Calculations on migration of the carbon interstitial in zinc blende boron nitride (F-43m) (neutral charge state) with HSE06 yield a migration barrier (in all three dimensions) of 1.75 eV.
With r2SCAN on a learned potential's paths, we obtain for V_Cu migration in CuAu-ordered copper indium sulfide (P-4m2) (ion charge: 1, path: the easiest) a migration barrier of 1.20 eV.
With r²SCAN, we obtain for tungsten-vacancy-assisted migration of tungsten-site molybdenum in bcc tungsten (Im-3m) a migration barrier (in all three dimensions) of 1.92 eV, a top of the highest hop in which the guest moves of 1.69 eV, an activation energy of diffusion of 5.57 eV, a vacancy formation energy of 3.67 eV and a solute-vacancy binding energy (positive if they attract) of 0.02 eV. Measurements on W (Im-3m) find an activation energy of diffusion of 460 kJ/mol (for Mo).
With r²SCAN, we obtain for migration of the palladium interstitial in fluorite-type calcium fluoride (Fm-3m) (2+ charge state, unpaired electrons: 2) (remark: r2SCAN's barrier changed by -0.37 eV from the smaller supercell to the larger, so it may not be converged in the cell's size) a migration barrier (in all three dimensions) of 2.40 eV.
With HSE06, we obtain for gallium-vacancy-assisted migration of gallium-site germanium in wurtzite gallium(III) nitride (2- charge state) (remark: this method missed its lab check) a migration barrier (within the (0 0 1) plane) of 2.71 eV.
With HSE06, we obtain for silicon-vacancy-assisted migration of silicon-site arsenic in 4H-silicon carbide (P63mc) (2- charge state, unpaired electrons: 1) a migration barrier (within the (0 0 1) plane) of 3.00 eV and a top of the highest hop in which the guest moves of 2.56 eV.
Calculations on migration of the oxygen interstitial in bcc molybdenum (Im-3m) with r²SCAN yield a migration barrier (in all three dimensions) of 0.05 eV.
Calculations on migration of the manganese interstitial in corundum aluminium oxide (3+ charge state, unpaired electrons: 2) with HSE06 (remark: If the spin changes on the way, to 4 unpaired electrons, the barrier in r2SCAN could be as low as 2.45 eV; In HSE06 the form with 4 unpaired electrons is 0.11 eV lower, and its own barrier is 2.27 eV; this method missed its lab check) yield a migration barrier (in all three dimensions) of 3.63 eV.
With r²SCAN, we obtain for migration of the sulfur interstitial in wurtzite beryllia (P63mc) (2- charge state) a migration barrier (in all three dimensions) of 3.67 eV.
Calculations on V_Sr migration in strontium molybdate(IV) (C2/m) (ion charge: 2, path: the easiest) with r2SCAN+U on a learned potential's paths yield a migration barrier of 2.88 eV.
With HSE06 on a learned potential's paths, we obtain for V_O migration in scandium niobate (C2/m) (ion charge: -2, path: the easiest) a migration barrier of 0.69 eV.
With HSE06, we obtain for boron-vacancy-assisted migration of boron-site zirconium in zinc blende boron arsenide (F-43m) (2- charge state) a migration barrier (in all three dimensions) of 3.03 eV.
Calculations on Sn migration by the interstitial mechanism in ZnTe (zinc-blende, charge 0) with HSE06 (remark: this method missed its lab check) yield a migration barrier (in all three dimensions) of 0.42 eV.
Calculations on migration of the hydrogen interstitial in hcp ruthenium metal (P63/mmc) with r²SCAN yield a migration barrier (along [0 0 1]) of 0.51 eV and a upper bound on the migration barrier (in all three dimensions) of 0.67 eV.
With r²SCAN, we obtain for migration of the cobalt interstitial in diamond-cubic carbon (Fd-3m) (1+ charge state, unpaired electrons: 2) a migration barrier (in all three dimensions) of 0.80 eV.
With r²SCAN, we obtain for nitrogen-vacancy-assisted migration of nitrogen-site phosphorus in wurtzite aluminum nitride (P63mc) (1+ charge state) a migration barrier (within the (0 0 1) plane) of 4.90 eV, a top of the highest hop in which the guest moves of 3.63 eV and a upper bound on the migration barrier (in all three dimensions) of 5.00 eV.
With HSE06 on a learned potential's paths, we obtain for V_O migration in lanthanum lutetium oxide (Pnma) (ion charge: -2, path: the easiest) a migration barrier of 0.47 eV.
Calculations on migration of the silver interstitial in anatase titania (I41/amd) (1+ charge state) with r²SCAN yield a migration barrier (in all three dimensions) of 0.83 eV.
With RPA+ on r2SCAN's orbitals, we obtain for oxygen-vacancy-assisted migration of oxygen-site nitrogen in tetragonal stannous oxide (1+ charge state) (remark: this method missed its lab check) a migration barrier (within the (0 0 1) plane) of 1.11 eV.
Calculations on Au migration by the interstitial mechanism in YOF (R-3m) (rhombohedral, charge -1) with r²SCAN (remark: In r2SCAN a form with the displaced host atom further from the guest, or the host further rearranged, lies up to 0.4 eV below the lowest compact form) yield a migration barrier (within the (0 0 1) plane) of 0.59 eV and a upper bound on the migration barrier (in all three dimensions) of 2.14 eV.
With r2SCAN on a learned potential's paths, we obtain for O migration by the vacancy mechanism in cubic LaAlO3 (Pm-3m) (charge: -2, path: the easiest) a migration barrier of 0.66 eV.
With r²SCAN, we obtain for migration of the nitrogen interstitial in zinc blende cadmium telluride (1+ charge state, unpaired electrons: 2) (remark: this method missed its lab check) a migration barrier (in all three dimensions) of 0.92 eV.
With HSE06, we obtain for migration of the carbon interstitial in β-gallia (C2/m) (4+ charge state) a migration barrier (along [0 1 0]) of 1.45 eV.
Calculations on migration of the helium interstitial in monoclinic zirconium oxide (P21/c) (neutral charge state) with r²SCAN yield a migration barrier (within the (1 0 0) plane) of 1.62 eV and a upper bound on the migration barrier (in all three dimensions) of 3.22 eV.